formula  space group  system  method  remark  result
Sb4S3  R-3m  -  rev-vdW-DF2  -  volume per atom 26.2 Å³/atom
Zr4AlN2(023) surface  Cmcm  -  DFT-PBEsol  -  surface energy 1.98 J/m²
In4PbBi3  I4/mcm  (110) surface  r2SCAN+rVV10  -  electron work function 4.17 eV
La5Ru2  C2/c  -  DFT (r2SCAN)  -  shear modulus 14 GPa; E 38 GPa
MgZn4O5  Cmc2_1  -  DFT (r2SCAN)  -  volume per atom 11.8 Å³/atom
LaPd2Ga  Pnma  -  DFT-PBEsol  -  total magnetic moment per atom 0.00 μB/atom
carbon dioxide-I  -  -  hybrid DFT (HSE06)  -  calculated Eg (direct) 8.53 eV
AgCuIn2Sn2S8  C222_1  -  hybrid DFT (HSE06)  -  calculated Eg (direct) 1.93 eV; calculated energy gap including spin-orbit interaction 1.77 eV
Ag8Cu8Zn8Sn7ReSe32  I-4  -  r2SCAN+rVV10  the magnetic order is undecided  maximum local moment m_max 0.54 Bohr magnetons; μ_0M_s 0.01 T; energy of the lowest non-ferromagnetic order relative to the ferromagnetic state 0.0 meV per magnetic atom
YMnSi  P4/nmm  -  r2SCAN+rVV10  -  maximum local moment m_max 3.56 Bohr magnetons; μ_0M_s 0.00 T; magnitude of the spin polarisation of the Fermi-level density of states 0.00 %; energy of the lowest non-ferromagnetic order relative to the ferromagnetic state -173 meV per magnetic atom
TaCuGa2  I4/mmm  -  DFT (r2SCAN)  -  E_form 0.06 eV atom⁻¹
TaMn  Pm-3m  -  DFT (r2SCAN)  -  shear modulus 129 GPa; E 332 GPa
tricalcium tungstate (Ca3WO6)  P2_1/c  -  DFT (r2SCAN)  -  mass per unit volume 5.18 g/cm3; energy above the convex hull of competing phases 8 meV per atom; cohesive energy 6.19 eV atom⁻¹
Ba17HgCr12S36  P1  -  hybrid DFT (HSE06)  -  E_form -1.65 eV atom⁻¹
Mg7CdV8O16  P-1  -  hybrid DFT (HSE06)  -  volume per atom 9.8 Å³/atom
Ni16Sn15GeO48  R3  -  hybrid DFT (HSE06)  -  calculated band gap Eg 3.54 eV